Calculated properties

HSE03 predicts that the (11-20) surface of MgZnO2 (R3m) (4.8 Å film) has an ionization potential of 6.38 eV.

DFT-r2SCAN predicts that a sheet of BiSb3Se6 has an ionization potential of 5.74 eV.

DFT-r2SCAN gives a 2D sheet of Al<sub>3</sub>BN<sub>4</sub> an ionization potential of 5.58 eV.

DFT-HSE06 predicts that a sheet of Bi2Te3 (R-3m) (1 layer) has an ionization potential of 5.81 eV. In experiments on Bi2Te3 (R-3m), the ionisation energy is 5.3 eV (photoemission threshold).

DFT-r2SCAN predicts that the (111) face of diamond cubic silicon (Fd-3m, No. 227) (9.4 Å film, hydrogen-capped) has an ionization potential of 4.96 eV.

rev-vdW-DF2 predicts that a 2D sheet of PbCdBr<sub>4</sub> (P2/m, No. 10) (2 layers) has an ionization potential of 6.93 eV.

DFT-r2SCAN gives the (11-20) face of titania (P6<sub>2</sub>22, No. 180) (12.4 Å film) an ionization potential of 7.63 eV. Measurements on TiO2 (phase not stated) find an ionisation energy of 7.3 eV.

PBE+D4 predicts that the (11-20) surface of Al2CS (R-3m) (6.4 Å film) has an ionization potential of 4.75 eV.